Q: What does GGA-PBEsol give for the (0 1 0) surface of Zr2AlSi2 [C2/c, No. 15] (10.4 Å thin film)?
A: The density of states within about 0.2 eV of the Fermi level is 0.466 states/eV per atom.

Task: estimate the HSE result for Sc5Fe [P-1, No. 2].
Answer: density of states within about 0.4 eV of the Fermi level 0.732 states/eV per atom

Task: estimate the r²SCAN result for the (110) surface of MgAgCuIn [F-43m] (9.2 Å film) (remark: doubtful).
Answer: density of states within about 0.2 eV of the Fermi level 0.268 states/eV per atom

Task: estimate the B3PW91 result for PbCaTe2 [P4/mmm, No. 123].
Answer: calculated band gap 1.83 eV

Q: What does HSE give for the (10-11) surface of ilmenite-type zinc metatitanate [R-3, No. 148] (8.4 Å thin film)?
A: The electron affinity is 3.15 eV.

Q: What does r²SCAN give for the neutral Ru vacancy (V_Ru) (next to 1 Ag, 9 Al and 4 Ru) in Ru2NiAgAl6 [Amm2, No. 38] (30 atoms per supercell)?
A: The density of states within about 0.4 eV of the Fermi level is 0.247 states/eV per atom.

Q: What does r²SCAN give for a (110)-oriented film of TaPt (~9 Å thick ({11-22} of the parent hexagonal lattice), outermost Pt replaced by Cu)?
A: The calculated band gap is 0.00 eV.

Q: What does HISS give for a (100) film of CaAl2Se4 (about 7 Å thick (on the ordered crystal's own axes))?
A: The electron affinity is 2.84 eV.

Q: What does r²SCAN give for a W-on-Sc substitution (W_Sc) in scandium disilicide [C2/c, No. 15] (1 in every 16 substituted)?
A: The substitution energy is 1.24 eV.

Task: estimate the revTPSS result for the neutral Nb self-interstitial (Nb_i) in Li7NbO6 [R3, No. 146] (28-atom cell, μi = μi(pure element)) (remark: doubtful: it includes the strain energy of another functional's geometry).
Answer: formation energy 3.34 eV

Task: estimate the r²SCAN result for the (1 1 0) surface of RuCrP2 [Pmc2_1, No. 26] (8.1 Å thin film).
Answer: mean distance to the nearest neighbour 2.324 Å, distance between the film's outermost nuclei 7.493 Å and shortest distance between two atoms 2.242 Å

Q: What does mBEEF give for SrYGa4 [I-4m2, No. 119]?
A: The density of states within about 0.2 eV of the Fermi level is 0.555 states/eV per atom.

Q: What does r²SCAN give for a neutral Al-on-Sb antisite (site 2 of 3) in GaAl5As3Sb3 [Pm] (48-atom cell, from the pure elements)?
A: The formation energy is 2.80 eV.

Task: estimate the GGA-PBEsol result for the (0001) surface of Pt7Au2 [P-31m, No. 162] (20.6 Å thin film).
Answer: density of states within about 0.2 eV of the Fermi level 1.417 states/eV per atom

Task: estimate the r2SCAN+rVV10 result for the (0 1 0) surface of HfNb2TiO8 [Imm2, No. 44] (10.1 Å thin film) (remark: doubtful: a label or description may not fit the structure that was computed).
Answer: surface energy 1.01 J/m2

Q: What does LDA give for a neutral Te-on-As antisite (Te_As) in Sc8As3Te4S [R-3m, No. 166] (32-atom cell, μi = μi(pure element)) (remark: doubtful: it includes the strain energy of another functional's geometry)?
A: The formation energy is 0.48 eV.

Q: What does HSE give for Cu substituting for Au in Au2In [I4/mmm] (1 in 18)?
A: The substitution energy is 0.22 eV.

Task: estimate the r²SCAN result for the (10-10) surface of TiRh3 [P63/mmc] (9.4 Å film).
Answer: mean distance to the nearest neighbour 2.621 Å, distance between the film's outermost nuclei 7.704 Å and shortest distance between two atoms 2.574 Å

Task: estimate the vdW-DF result for the (0 1 0) surface of IrCu [C2/m, No. 12] (8.0 Å thin film).
Answer: calculated band gap 0.00 eV

Task: estimate the LDA result for the (11-20) surface of MgCd2Hg2Te5 [R3m, No. 160] (9.2 Å thin film) (remark: doubtful: it includes the strain energy of another functional's geometry).
Answer: surface energy 0.39 J/m2

Q: What does GGA-PBEsol give for Hf3TiPd2 [P4mm]?
A: The elastic constant C33 is 175.4 GPa, the elastic constant C44 is 81.93 GPa, the Poisson's ratio (Hill average) is 0.320, the longitudinal speed of sound in a polycrystal is 4.340 km/s, the transverse speed of sound in a polycrystal is 2.231 km/s and the elastic Debye temperature is 283.8 K.

Q: What does r²SCAN give for a Sn-on-Nb substitution (Sn_Nb) in SrAlNbO5 [C2/c, No. 15] (1 in every 4 substituted)?
A: The substitution energy is 6.43 eV.

Task: estimate the HSE result for TaPtCuZn [F-43m, No. 216].
Answer: density of states within about 0.2 eV of the Fermi level 0.165 states/eV per atom and mean Fermi velocity 2.917 10⁵ m/s

Q: What does WC give for the (1 0 0) surface of InAl4Sb5 [I-4m2, No. 119] (4.4 Å thin film)?
A: The ionization energy is 4.87 eV.